- Ta at the Σ9 (114)[1-10] symmetric tilt grain boundary in bcc W, substituting on the most compressed W site, one solute atom per 0.85 nm²: r²SCAN (remark: this method missed its lab check) impurity segregation energy with respect to the substitutional position in bulk W (negative = attractive) 0.56 eV